| Formula | Space group | Method | Computed bandgap [eV] |
|---|---|---|---|
| Cu2HgSiTe3Se | Cm | r2SCAN+rVV10 | 0.14 |
| ZrCuH | P4/nmm, no. 129 | r2SCAN meta-GGA | 0.00 |
| Y₃Ga₄IrO₁₂ | Ia3̄, no. 206 | HSE06 hybrid DFT | 3.11 |
| Cs₂HfTe₃ | Cmcm, no. 63 | HSE06 hybrid DFT | 1.59 |
| Li₅Ba₆Cu₅MgGe₄Si₂S₂₄ | P1, no. 1 | HSE06 hybrid DFT | 2.92 |
| SrLa₁₆Au₂₄Al₇ | Cm, no. 8 | r2SCAN meta-GGA | 0.00 |
| aluminum iodide | P2₁/c, no. 14 | r2SCAN+rVV10 | 3.44 |
| KSi₂ | P3̄m1, no. 164 | r2SCAN+rVV10 | 0.00 |
| In₃AlF₆ | Immm, no. 71 | HSE06 hybrid DFT | 3.52 |
| BiAl2Se4 | P4/nnc | r2SCAN+rVV10 | 2.67 |
| SrLaCu₄ | P6/mmm, no. 191 | r2SCAN meta-GGA | 0.00 |
| IrPd₁₁Au₄Sn₁₂Sb₄ | Cm, no. 8 | r2SCAN meta-GGA | 0.00 |